the Σ99 (771)[1-10] symmetric tilt grain boundary in rock-salt MgO was studied in HSE (remark: from thin grains and few k-points, so it can be tenths of an eV off; a lower structure may exist; may depend on the cell's size), where its calculated band gap equals 5.53 eV, its highest occupied level relative to the bulk valence band maximum equals 0.51 eV and its lowest empty level relative to the bulk conduction band minimum equals -0.50 eV.
Within HSE06 on r2SCAN geometries, GaSb (F-43m) (sheared along [1-10] on (110), cell otherwise free to relax) (remark: on a coarse k-mesh that may miss the band edges) is found to have a band gap (at r2SCAN's highest stress) of 0.00 eV.